Calculated properties

Formula & Symmetry & System & Functional & Theoretical smallest valence-to-conduction band gap at the same k-point [eV] \\
\hline
trigonal Ta₂LiNaS₄ & P3̄m1, trigonal & -0.5% biaxial strain in the (0001) plane & DD-PBE0 & 1.966 \\
hexagonal IrCsSe₂ & P6₃/mmc, hexagonal & on the lattice of CsIrS2 & DFT-LDA & 0.993 \\